{"formula": "MoSSe", "case": "sheet, strained +1% along both in-plane axes", "xc": "r²SCAN", "average nearest-neighbor distance [Å]": 2.458, "thickness d from the bottommost to the topmost atom [Å]": 3.185, "d_min(S–first shell) [Å]": 2.423, "maximum distance from S to its first-shell neighbors [Å]": 2.423}